Simulation summary

When a CuInP₂S₆-type CuYP₂S₆ monolayer (antipolar ordering by rows (alternate rows reversed), polar-phase lattice) is calculated with r²SCAN+rVV10 (remark: not checked against measurements), the energy relative to the polar phase is -62.4 meV per 10-atom cell.